DFT results

K$_5$AuO$_2$Se (P4/mmm)
functional: hybrid DFT (HSE06)
remark: without LO-TO splitting
ω$_{max}$(Γ): 607 1/cm

TiAu$_4$ (I4/m), +1.5% strain applied along the [100] axis
functional: DFT (PBEsol)
calculated E$_{gap}$: 0.00 eV